Calculated properties

r2SCAN-D4//ωB97X-D3(BJ) predicts that the gas-phase dissociation RhH(PF3) → RhH + PF3 (remark: not checked against measurements) has a BDE at 0 K of 2.27 eV.
ωB97M-V//ωB97X-D3(BJ) gives the gas-phase dissociation W(OH)4 → W(OH)3 + OH (remark: not checked against measurements; a ground state's spin is unsure) a BDE at 0 K of 4.45 eV.
B2GP-PLYP-D3(BJ)//ωB97X-D3(BJ) predicts that the splitting of a free MoOCl(NH2) molecule into neutral MoO(NH2) and Cl fragments (remark: not checked against measurements; a ground state's spin is unsure) has a BDE at 0 K of 4.46 eV.
B2GP-PLYP-D3(BJ)//ωB97X-D3(BJ) predicts that the gas-phase dissociation Sn(OtBu)3 → Sn(OtBu)2 + OtBu (remark: not checked against measurements) has a BDE at 0 K of 1.47 eV.
PBE0-D3(BJ)//ωB97X-D3(BJ) gives the splitting of a free GeBr4 molecule into neutral GeBr3 and Br fragments (remark: not checked against measurements) a BDE at 0 K of 3.02 eV.
B2GP-PLYP-D3(BJ)//ωB97X-D3(BJ) gives the splitting of a free TaOF molecule into neutral TaF and O fragments (remark: not checked against measurements; spin-contaminated) a BDE at 0 K of 8.01 eV.
B2GP-PLYP-D3(BJ)//ωB97X-D3(BJ) gives the splitting of a free CH2CN molecule into neutral CHCN and H fragments (parent molecule: cyanomethyl radical) (remark: not checked against measurements; spin-contaminated) a BDE at 0 K of 4.45 eV.
ωB97M-V//ωB97X-D3(BJ) predicts that Rh(SiH3)(CO)4(g) dissociating to Rh(SiH3)(CO)3(g) and CO(g) (remark: not checked against measurements) has a BDE at 0 K of 0.66 eV.
CCSD(T)//ωB97X-D3(BJ) predicts that the gas-phase dissociation SiMe(OH)2 → Si(OH)2 + CH3 (remark: not checked against measurements) has a BDE at 0 K of 1.67 eV.
B2GP-PLYP-D3(BJ)//ωB97X-D3(BJ) predicts that the gas-phase dissociation C5F10O → i-C3F7 + CF3CO (parent molecule: perfluoro(3-methyl-2-butanone)) (remark: not checked against measurements) has a BDE at 0 K of 3.18 eV.
PBE0-D3(BJ)//ωB97X-D3(BJ) gives the gas-phase dissociation Rh(MeCp)(CO)2 → Rh(CO)2 + MeCp (remark: not checked against measurements) a BDE at 0 K of 3.64 eV.
B2GP-PLYP-D3(BJ)//ωB97X-D3(BJ) gives the gas-phase dissociation As(iPr)Cl2 → As(iPr)Cl + Cl (remark: not checked against measurements) a BDE at 0 K of 3.29 eV.
PBE0-D3(BJ)//ωB97X-D3(BJ) predicts that the gas-phase dissociation SnMe3(OPh) → SnMe3 + OPh (remark: not checked against measurements) has a BDE at 0 K of 2.82 eV.
PBE0-D3(BJ)//ωB97X-D3(BJ) predicts that the gas-phase dissociation Hf(NMe2)2(OH)2 → Hf(NMe2)2(OH) + OH (remark: not checked against measurements) has a BDE at 0 K of 5.52 eV.
ωB97M-V//ωB97X-D3(BJ) predicts that the gas-phase dissociation Zn(OiPr) → Zn + OiPr (remark: not checked against measurements) has a BDE at 0 K of 1.19 eV.
CCSD(T)//ωB97X-D3(BJ) predicts that CF2CFCF2(g) dissociating to C2F3(g) and CF2(g) (parent molecule: pentafluoroallyl radical) (remark: not checked against measurements) has a BDE at 0 K of 3.15 eV.
CCSD(T)//ωB97X-D3(BJ) predicts that the splitting of a free Si(GeH3)F3 molecule into neutral Si(GeH3)F2 and F fragments (remark: not checked against measurements) has a BDE at 0 K of 6.89 eV.
B2GP-PLYP-D3(BJ)//ωB97X-D3(BJ) predicts that the gas-phase dissociation NiBr(NH2) → Ni(NH2) + Br (remark: not checked against measurements; spin-contaminated; an electronic state is unsure) has a BDE at 0 K of 4.10 eV.
r2SCAN-D4//ωB97X-D3(BJ) predicts that the gas-phase dissociation Nb(NtBu)F2 → NbF2 + NtBu (remark: not checked against measurements) has a BDE at 0 K of 5.11 eV.
B2GP-PLYP-D3(BJ)//ωB97X-D3(BJ) predicts that the gas-phase dissociation CoCl2(SMe2) → CoCl(SMe2) + Cl (remark: not checked against measurements) has a BDE at 0 K of 3.27 eV.
r2SCAN-D4//ωB97X-D3(BJ) gives the gas-phase dissociation SnCl3(NHMe) → SnCl2(NHMe) + Cl (remark: not checked against measurements) a BDE at 0 K of 3.37 eV.
ωB97M-V//ωB97X-D3(BJ) predicts that the splitting of a free SOCl molecule into neutral SO and Cl fragments (remark: not checked against measurements) has a BDE at 0 K of 2.38 eV.
B2GP-PLYP-D3(BJ)//ωB97X-D3(BJ) predicts that the gas-phase dissociation Mo(O)EtCl → MoEtCl + O (remark: not checked against measurements; a ground state's spin is unsure) has a BDE at 0 K of 6.60 eV.
PBE0-D3(BJ)//ωB97X-D3(BJ) gives the gas-phase dissociation WF4(OH) → WF4 + OH (remark: not checked against measurements) a BDE at 0 K of 4.04 eV.
CCSD(T)//ωB97X-D3(BJ) gives the gas-phase dissociation HfCpCl2 → HfCl2 + Cp (remark: not checked against measurements; spin-contaminated) a BDE at 0 K of 4.63 eV.
B2GP-PLYP-D3(BJ)//ωB97X-D3(BJ) predicts that SiH3(OCH2CF3)(g) dissociating to SiH3(g) and OCH2CF3(g) (remark: not checked against measurements) has a BDE at 0 K of 4.77 eV.
r2SCAN-D4//ωB97X-D3(BJ) predicts that the gas-phase dissociation WOCl4 → WOCl3 + Cl (remark: not checked against measurements) has a BDE at 0 K of 3.15 eV.
CCSD(T)//ωB97X-D3(BJ) predicts that the splitting of a free TaH2Cl molecule into neutral TaH2 and Cl fragments (remark: not checked against measurements; a ground state's spin is unsure) has a BDE at 0 K of 5.25 eV.
PBE0-D3(BJ)//ωB97X-D3(BJ) gives the gas-phase dissociation Zn(NEt2)2 → Zn(NEt2) + NEt2 (remark: not checked against measurements) a BDE at 0 K of 3.00 eV.
PBE0-D3(BJ)//ωB97X-D3(BJ) predicts that the splitting of a free CuI2 molecule into neutral CuI and I fragments (remark: not checked against measurements; the double hybrid and the other functionals disagree) has a BDE at 0 K of 1.91 eV.
ωB97M-V//ωB97X-D3(BJ) predicts that Sn(SH)2(g) dissociating to Sn(SH)(g) and SH(g) (remark: not checked against measurements) has a BDE at 0 K of 3.07 eV.
B2GP-PLYP-D3(BJ)//ωB97X-D3(BJ) predicts that the gas-phase dissociation TiCl(OEt) → Ti(OEt) + Cl (remark: not checked against measurements; a ground state's spin is unsure) has a BDE at 0 K of 5.39 eV.